DFT results

Y2Ag3BiSe6 (C2/m); r2SCAN shifted to the HSE06 gap with spin–orbit coupling; refractive index for 589 nm light polarised at an angle of 32° to the a-axis 4.11; n_b(589 nm) 4.42; refractive index n for 589 nm light polarised at 43° to the c axis 4.39
Li2FeV(P2O7)2 (P1); r2SCAN+U shifted to the HSE06 gap; refractive index at 589 nm nearly normal to the ac plane 1.69; refractive index n for 589 nm light polarised at 20° to the c axis 1.72; refractive index for 589 nm light polarised at an angle of 21° to the a-axis 1.74
C14H4N4O2S2 (P21/c); r2SCAN+rVV10 shifted to the HSE06 gap; refractive index for 589 nm light polarised at an angle of 26° to the a-axis 1.84; refractive index n for 589 nm light polarised at 36° to the c axis 2.59; n_b(589 nm) 2.80
LiSrCuF6 (P312); r2SCAN shifted to the HSE06 gap; real part of the refractive index at 589 nm with the electric field perpendicular to c 1.57; n (E ∥ c, λ = 589 nm) 1.56
RbH3As4O12 (P1); r2SCAN shifted to the HSE06 gap; refractive index for 589 nm light polarised at an angle of 37° to the a-axis 1.68; refractive index n for 589 nm light polarised at 20° to the c axis 1.70; refractive index at 589 nm in a direction 44° from the b axis 1.71
RaCoF6 (C2/m); r2SCAN+U shifted to the HSE06 gap; refractive index for 589 nm light polarised at an angle of 34° to the a-axis 1.72; n_b(589 nm) 1.74; refractive index n for 589 nm light polarised at 47° to the c axis 1.75
rutile manganese difluoride (P42/mnm); r2SCAN+U shifted to the HSE06 gap; real part of the refractive index at 589 nm with the electric field perpendicular to c 1.50; n (E ∥ c, λ = 589 nm) 1.52; vs experiment: refractive index = 1.476 (at 632.8 nm, in the basal plane, immersion and refractometer), refractive index = 1.501 (at 589 nm, along c)
C3H10N10O2 (P-1); r2SCAN+rVV10 shifted to the HSE06 gap; refractive index for 589 nm light polarised at an angle of 27° to the a-axis 1.49; refractive index at 589 nm in a direction 33° from the b axis 1.84; refractive index n for 589 nm light polarised at 42° to the c axis 1.98
C18H20N8NiO2 (P-1); r2SCAN+rVV10 shifted to the HSE06 gap; refractive index for 589 nm light polarised at an angle of 29° to the a-axis 1.61; refractive index at 589 nm in a direction 6° from the b axis 1.78; refractive index n for 589 nm light polarised at 31° to the c axis 1.88
ZnFeSnF6 (C2); r2SCAN+U shifted to the HSE06 gap; n_b(589 nm) 1.71; refractive index n for 589 nm light polarised at 38° to the c axis 1.72; refractive index for 589 nm light polarised at an angle of 37° to the a-axis 1.72
Li6CuB4O10 (P1); r2SCAN shifted to the HSE06 gap; refractive index at 589 nm in a direction 22° from the b axis 1.53; refractive index approximately perpendicular to (001) at a wavelength of 589 nm 1.64; refractive index for 589 nm light polarised at an angle of 36° to the a-axis 1.69
TlScP2Se7 (C2); r2SCAN+rVV10 shifted to the HSE06 gap; refractive index approximately perpendicular to (001) at a wavelength of 589 nm 2.82; n_b(589 nm) 2.82; refractive index for 589 nm light polarised at an angle of 3° to the a-axis 3.05
Ag2Mo2O5(SeO3)2 (C2/c); r2SCAN shifted to the HSE06 gap; refractive index at 589 nm nearly normal to the bc plane 2.21; n_b(589 nm) 2.27; refractive index n for 589 nm light polarised at 9° to the c axis 2.40
Ag2TeI4 (I4/m); r2SCAN+rVV10 shifted to the HSE06 gap; real part of the refractive index at 589 nm with the electric field perpendicular to c 3.25; n (E ∥ c, λ = 589 nm) 2.29
BiCrPaO6 (P-31c); r2SCAN shifted to the HSE06 gap; real part of the refractive index at 589 nm with the electric field perpendicular to c 2.49; n (E ∥ c, λ = 589 nm) 2.56
Li10N3Cl (P-6m2); r2SCAN shifted to the HSE06 gap; real part of the refractive index at 589 nm with the electric field perpendicular to c 2.15; n (E ∥ c, λ = 589 nm) 2.14